First-principles data

Q: What does r2SCAN+rVV10 give for CdBa₂AsP (Cmc2₁, no. 36)?
A: The shear modulus is 25 GPa and the Young's modulus is 62 GPa.